Calculated properties

GaMn$_3$Ti$_4$ (P4/mmm) by r²SCAN with spin–orbit coupling -> magnetocrystalline anisotropy K -0.10 MJ/m³, magnetocrystalline energy -0.024 meV per magnetic atom